monoclinic Ge5As2Te8 (C2/m); r2SCAN+rVV10; worst-axis ρ0λ: 52.2 ×10⁻¹⁶ Ω m²
orthorhombic ZnPdIr8B6 (Pmmm); r²SCAN; shortest Ir–B bond length: 2.11 Å; shortest Ir–Zn bond length: 2.79 Å; nearest-neighbour Pd–Pd distance: 2.79 Å